elpasolite caesium lithium yttrium chloride (Fm-3m, cubic), uniaxial strain ε = +2% along [110] by GLLB-SC (remark: doubtful) => hole eff. mass (directional harmonic avg.) 1.897 m_0
monoclinic CdSn2O3 (C2/m, monoclinic), +2.4% strain along [010], no Poisson relaxation by GGA-PBE => hole eff. mass (directional harmonic avg.) 2.294 m_0, strain energy Es 4.497 meV atom⁻¹, stress along the uniaxial loading direction (positive for tension) 3.158 GPa
orthorhombic Y2BiTaO7 (Imma, orthorhombic) by GGA-PBE => hole eff. mass (directional harmonic avg.) 2.551 m_0
MoSeTe (P-6m2) by DFT-LDA (remark: doubtful) => hole eff. mass (directional harmonic avg.) 0.821 m_0
monoclinic manganous chloride (C2/m, monoclinic), +3% [010]/[100] shear strain by rev-vdW-DF2 (remark: doubtful) => hole eff. mass (directional harmonic avg.) 2.065 m_0
monoclinic Sc3Ga2AlN6 (Cm, monoclinic), at 16 GPa by r²SCAN => hole eff. mass (directional harmonic avg.) 0.589 m_0
monoclinic GeSi5N8 (Pm, monoclinic), uniaxial strain ε = -1% along [100] by GFN1-xTB (tight binding) => hole eff. mass (directional harmonic avg.) 1.853 m_0, strain energy Es 0.719 meV atom⁻¹, stress along the uniaxial loading direction (positive for tension) -1.972 GPa
SnPtS4 (P3m1), +0.8% biaxial strain in the (0001) plane by PBE+D3(BJ) (remark: doubtful) => hole eff. mass (directional harmonic avg.) 1.212 m_0
hexagonal AlBN2 (P-6m2, hexagonal), at 2 GPa by PW91 (remark: doubtful) => hole eff. mass (directional harmonic avg.) 1.845 m_0
orthorhombic MgZnH3F (Amm2, orthorhombic) by GGA-PBEsol => hole eff. mass (directional harmonic avg.) 0.593 m_0
orthorhombic Ti2N2O (Cmc2_1, orthorhombic) by r²SCAN (remark: doubtful) => hole eff. mass (directional harmonic avg.) 1.799 m_0
monoclinic NaAgGa2S4 (C2/m, monoclinic), at 1 GPa by GGA-PBE => hole eff. mass (directional harmonic avg.) 0.685 m_0